Simulation summary

Q: What does r²SCAN + SOC give for Pt3PdRh3 (R-3)?
A: The magnetocrystalline anisotropy K is 0.70 MJ/m³, the E_MAE is 0.15 meV per magnetic atom, the magnetic anisotropy field H_K is 3.6 T and the magnetic hardness parameter κ is 1.93.

Q: What does r²SCAN+rVV10 give for AgOCN (P21/m)?
A: The rms atomic displacement of silver per Cartesian direction at 298 K is 0.199 angstrom, the rms atomic displacement of carbon per Cartesian direction at 298 K is 0.168 angstrom, the rms atomic displacement of oxygen per Cartesian direction at 298 K is 0.202 angstrom and the rms atomic displacement of nitrogen per Cartesian direction at 298 K is 0.182 angstrom.

Task: estimate the HSE06 + SOC result for negative charge carriers (e⁻) in Bi2Ca2Sr2S (I4/mmm).
Answer: peak thermoelectric power factor per relaxation time at 600 K for a thermopower magnitude of 100 μV/K or more 9.2 ×10¹⁰ W/(m K² s) and peak thermoelectric power factor per relaxation time at 900 K for a thermopower magnitude of 100 μV/K or more 22 ×10¹⁰ W/(m K² s)

Task: estimate the DFT-r2SCAN result for InPt2Sc4 (P63/mmc).
Answer: zz component of the Pt electric-field-gradient tensor in its principal axis system 12.4 ×10²¹ V/m² and EFG asymmetry (Pt) 0.00

Q: What does r²SCAN+rVV10 give for CdCu2GeTe3Se (Cm)?
A: The Se a-axis RMS displacement at 298 K is 0.106 angstrom, the root mean square displacement (RMSD) of Se along the crystallographic b axis at 298 K is 0.112 angstrom and the root mean square atomic displacement (Se, ∥ c, 298 K) is 0.102 angstrom.

Q: What does DFT-r2SCAN give for GaNb3P6O24 (R3) (T = 300 K)?
A: The lattice thermal conductivity along the a axis is 1.9 W/mK, the phonon thermal conductivity along b is 1.9 W/mK and the κ_ph ∥ c is 1.6 W/mK.

Task: estimate the HSE06 + SOC result for InZnGeAs3 (Cm).
Answer: undoped Seebeck coefficient along the third-best conducting direction at room temperature -439 μV K⁻¹, undoped Seebeck coefficient along the third-best conducting direction at 600 K -270 μV K⁻¹ and undoped Seebeck coefficient along the third-best conducting direction at 900 K -190 μV K⁻¹

Q: What does r²SCAN+rVV10 with HSE06 band edges give for tetragonal Pb2ZrTiO6(110) [perovskite (100)]/hexagonal Na3P(0001) (remark: this method missed its lab check)?
A: The CBO (Pb2ZrTiO6 relative to Na3P) is -0.12 eV.

Task: estimate the r²SCAN with HSE06 band edges result for La replacing Ba in BaAs2O6 (C2/c) (defect formation energy minimized over growth conditions).
Answer: formation energy for E_F in the middle of the band gap 0.61 eV

Task: estimate the r²SCAN + SOC result for FeMn3 (Immm).
Answer: Fe orbital magnetic moment (spin quantization axis along a) 0.029 μB

Task: estimate the DFT-r2SCAN result for PtF4 (Fdd2).
Answer: polaronic electron mass 9.0 mₑ

Task: estimate the r²SCAN+rVV10 result for Cs2LiNpCl6 (Fm-3m).
Answer: net spin moment 0.40 μB/atom

Task: estimate the r²SCAN+rVV10 result for the 193Ir Mössbauer resonance in Ir3La8AsTe4 (R-3m).
Answer: quadrupole splitting (QS) at the Ir site -1.93 mm/s, zz component of the Ir electric-field-gradient tensor in its principal axis system -12.2 ×10²¹ V/m² and EFG asymmetry (Ir) 0.42

Task: estimate the r²SCAN + SOC result for IrCoFeNb (Pmmm).
Answer: niobium orbital moment m_orb for S ∥ c -0.017 μB, iron orbital moment m_orb for S ∥ c 0.077 μB, cobalt orbital moment m_orb for S ∥ c 0.040 μB, iridium orbital moment m_orb for S ∥ c -0.004 μB and μ_orb of Nb (spins ∥ b) -0.013 μB

Q: What does DFT-r2SCAN give for SnAu2Cu2 (P4/mbm)?
A: The Au quadrupolar coupling constant C_Q (absolute value) is 162 MHz and the highest ν_NQR(Au) is 81.9 MHz.

Task: estimate the DFT-r2SCAN result for TaTi3C4 (Cmmm).
Answer: C a-axis RMS displacement at 298 K 0.057 angstrom, root mean square displacement (RMSD) of C along the crystallographic b axis at 298 K 0.056 angstrom and root mean square atomic displacement (C, ∥ c, 298 K) 0.056 angstrom

Q: What does r²SCAN + SOC give for CrZn4 (I4/m)?
A: The magnetocrystalline anisotropy K is 0.076 MJ/m³ and the E_MAE is 0.034 meV per magnetic atom.

Q: What does r²SCAN+rVV10 give for HgLi2GeSe4 (I-42m)?
A: The Hg quadrupolar coupling constant C_Q (absolute value) is 94.9 MHz and the highest ν_NQR(Hg) is 47.4 MHz.

Q: What does DFT-r2SCAN give for MnAgTl2Cl6 (I4/m)?
A: The magnetic ordering (Curie) temperature is 413 K, the spin-wave stiffness constant D is 660 meV Å² and the exchange stiffness constant is 4.3 pJ/m.

Task: estimate the r²SCAN + SOC result for negative charge carriers (e⁻) in Ta3O6N (Cm).
Answer: Seebeck coefficient at room temperature and a carrier concentration of 1e+21 cm⁻³ -11 μV K⁻¹

Q: What does r²SCAN with HSE06 band edges give for Zr on Hf's site in HfZrO4 (P-1) (in the growth that favours it most) (remark: further charges may be stable)?
A: The E_f(q = 0, E_F = E_VBM) is 0.00 eV.

Q: What does r²SCAN with HSE06 band edges give for W replacing Nb in 1:2 ordered perovskite Nb2MgBa3O9 (defect formation energy minimized over growth conditions) (remark: further charges may be stable)?
A: The formation energy for E_F in the middle of the band gap is -1.21 eV.

Task: estimate the DFT-HSE06 result for the Ge vacancy in wurtzite-stannite CdCu2GeS4.
Answer: transition level ε(2-/3-) measured down from the CBM 0.02 eV

Task: estimate the r²SCAN + SOC result for Rh6CrTi (P4/mmm).
Answer: magnetocrystalline anisotropy K 0.061 MJ/m³ and E_MAE 0.042 meV per magnetic atom